Simulation summary

At the LDA level, Er-substituted polar orthorhombic ZrO2 with Er on 12.5% of cation sites and 3.12% of the O sites vacant to compensate it (cell and ions relaxed to zero stress, single Zr28Er4O62 SQS cell) (remark: not checked against measurements; a more distorted form of the stress-free polar phase is lower) shows a polycrystalline bulk modulus in the Hill approximation of 219 GPa and a GH of 90 GPa.
According to PBEsol, polar orthorhombic (Pca21) ZrO2 with Gd on 6.25% of the cation sites, Si on 3.12% of the cation sites and compensating vacancies on 1.56% of the O sites (stress-free, one quasi-random Zr29Gd2SiO63 cell) (remark: not checked against measurements) has a polycrystalline bulk modulus in the Hill approximation of 193 GPa and a GH of 83 GPa.
At the PBEsol level, polar orthorhombic ZrO2 (space group 29) with a cation-site Ce fraction of 6.25% (cell and ions relaxed to zero stress, single Zr30Ce2O64 SQS cell) (remark: not checked against measurements) shows a polycrystalline bulk modulus in the Hill approximation of 206 GPa and a GH of 99 GPa.
According to r2SCAN+rVV10, tetragonal (P42/nmc) HfO2 with Ce on 37.5% of the cation sites (stress-free, one quasi-random Hf20Ce12O64 cell) (remark: not checked against measurements; the tetragonal cell is distorted, and is tetragonal only on average) has a polycrystalline bulk modulus in the Hill approximation of 192 GPa and a GH of 74 GPa.
At the HSE06 level, polar orthorhombic (Pca21) HfO2 with 12.5% Ce on the cation sites, the dopants clustered on neighbouring sites (relaxed lattice, Hf28Ce4O64 simulation cell) (remark: not checked against measurements) shows a polycrystalline bulk modulus in the Hill approximation of 212 GPa and a GH of 107 GPa.
At the LDA level, polar orthorhombic Hf0.25Zr0.75O2 (space group 29) with a cation-site Ce fraction of 6.25% (cell and ions relaxed to zero stress, single Zr23Hf7Ce2O64 SQS cell) (remark: not checked against measurements) shows a polycrystalline bulk modulus in the Hill approximation of 225 GPa and a GH of 107 GPa.
At the r2SCAN+rVV10 level, t-ZrO2 (space group P42/nmc) with 3.12% Si on cation sites and 3.12% uncompensated V_O per O site (cell and ions relaxed to zero stress, single Zr31SiO62 SQS cell) (remark: not checked against measurements) shows a polycrystalline bulk modulus in the Hill approximation of 195 GPa and a GH of 71 GPa.
At the PBEsol level, polar orthorhombic (Pca21) ZrO2 with Lu on 18.8% of the cation sites and compensating vacancies on 4.69% of the O sites (stress-free, one quasi-random Zr26Lu6O61 cell) (remark: not checked against measurements; the polar phase is strongly distorted) shows a polycrystalline bulk modulus in the Hill approximation of 190 GPa and a GH of 81 GPa.
At the r2SCAN+rVV10 level, Sn-doped monoclinic ZrO2 (P21/c) with 6.25% of cation sites substituted (cell and ions relaxed to zero stress, single Zr30Sn2O64 SQS cell) (remark: not checked against measurements) shows a polycrystalline bulk modulus in the Hill approximation of 164 GPa and a GH of 88 GPa.
According to HSE06, polar orthorhombic ZrO2 (space group 29) with a cation-site Te fraction of 3.12% (cell and ions relaxed to zero stress, single Zr31TeO64 SQS cell) (remark: not checked against measurements) has a polycrystalline bulk modulus in the Hill approximation of 203 GPa and a GH of 107 GPa.
According to HSE06, ferroelectric Pca21-phase Hf0.25Zr0.75O2 with uncompensated V_O (3.12% of O sites) (cell and ions relaxed to zero stress, single Zr24Hf8O62 SQS cell) (remark: not checked against measurements) has a polycrystalline bulk modulus in the Hill approximation of 205 GPa and a GH of 109 GPa.
At the PBEsol level, the polar Pca2₁ phase of Hf0.5Zr0.5O2 with 6.25 cat.% Ca and 12.5 cat.% Nb (cell and ions relaxed to zero stress, single Hf13Zr13Nb4Ca2O64 SQS cell) (remark: not checked against measurements) shows a polycrystalline bulk modulus in the Hill approximation of 197 GPa and a GH of 99 GPa.
According to r2SCAN+rVV10, charge-compensated Ca-doped tetragonal Hf0.5Zr0.5O2 (P42/nmc) with Ca on 9.38% of cation sites and vacancies on 4.69% of O sites (cell and ions relaxed to zero stress, single Zr15Hf14Ca3O61 SQS cell) (remark: not checked against measurements; the tetragonal cell is distorted, and is tetragonal only on average; nearer to cubic than to tetragonal) has a polycrystalline bulk modulus in the Hill approximation of 204 GPa and a GH of 76 GPa.
According to r2SCAN+rVV10, Dy-substituted polar orthorhombic HfO2 with Dy on 12.5% of cation sites and 3.12% of the O sites vacant to compensate it (cell and ions relaxed to zero stress, single Hf28Dy4O62 SQS cell) (remark: not checked against measurements) has a polycrystalline bulk modulus in the Hill approximation of 212 GPa and a GH of 93 GPa.
At the r2SCAN+rVV10 level, m-HfO2 (space group P21/c) with substitutional Sc at 6.25% of cation sites and F at 3.12% of anion sites (cell and ions relaxed to zero stress, single Hf30Sc2O62F2 SQS cell) (remark: not checked against measurements) shows a polycrystalline bulk modulus in the Hill approximation of 196 GPa and a GH of 102 GPa.
According to HSE06, the polar Pca2₁ phase of ZrO2 with 3.12 cat.% Mg and 3.12 cat.% Mo (cell and ions relaxed to zero stress, single Zr30MgMoO64 SQS cell) (remark: not checked against measurements) has a polycrystalline bulk modulus in the Hill approximation of 167 GPa and a GH of 93 GPa.
According to r2SCAN, polar orthorhombic (Pca21) ZrO2 with Lu on 3.12% of the cation sites and Ta on 3.12% of the cation sites (stress-free, one quasi-random Zr30LuTaO64 cell) (remark: not checked against measurements) has a polycrystalline bulk modulus in the Hill approximation of 202 GPa and a GH of 106 GPa.
At the r2SCAN level, polar orthorhombic (Pca21) Hf0.5Zr0.5O2 with Zn on 3.12% of the cation sites and compensating vacancies on 1.56% of the O sites (stress-free, one quasi-random Zr16Hf15ZnO63 cell) (remark: not checked against measurements) shows a polycrystalline bulk modulus in the Hill approximation of 204 GPa and a GH of 104 GPa.
According to r2SCAN, polar orthorhombic (Pca21) Hf0.5Zr0.5O2 with S on 6.25% of the anion sites (cell and ions relaxed to zero stress, single Hf16Zr16O60S4 SQS cell) (remark: not checked against measurements) has a polycrystalline bulk modulus in the Hill approximation of 199 GPa and a GH of 91 GPa.
According to PBEsol, orthorhombic Pca2₁ HfO2 with Zr on 75% of cation sites, the dopants ordered in consecutive neighbouring cation planes perpendicular to the polar phase's b axis (relaxed lattice, Zr24Hf8O64 simulation cell) (remark: not checked against measurements) has a polycrystalline bulk modulus in the Hill approximation of 212 GPa and a GH of 106 GPa.
At the LDA level, Ca-substituted polar orthorhombic HfO2 with Ca on 6.25% of cation sites and 3.12% of the O sites vacant to compensate it (cell and ions relaxed to zero stress, single Hf30Ca2O62 SQS cell) (remark: not checked against measurements) shows a polycrystalline bulk modulus in the Hill approximation of 223 GPa and a GH of 104 GPa.
According to r2SCAN, polar orthorhombic (Pca21) ZrO2 with La on 6.25% of the cation sites and F on 3.12% of the anion sites (cell and ions relaxed to zero stress, single Zr30La2O62F2 SQS cell) (remark: not checked against measurements) has a polycrystalline bulk modulus in the Hill approximation of 192 GPa and a GH of 95 GPa.
At the LDA level, Zn-substituted polar orthorhombic ZrO2 with Zn on 9.38% of cation sites and 4.69% of the O sites vacant to compensate it (cell and ions relaxed to zero stress, single Zr29Zn3O61 SQS cell) (remark: not checked against measurements) shows a polycrystalline bulk modulus in the Hill approximation of 207 GPa and a GH of 82 GPa.
At the r2SCAN+rVV10 level, ZrO2 with the monoclinic P21/c structure and dual cation substitution by Y (3.12%) and V (3.12%) (cell and ions relaxed to zero stress, single Zr30YVO64 SQS cell) (remark: not checked against measurements) shows a polycrystalline bulk modulus in the Hill approximation of 155 GPa and a GH of 82 GPa.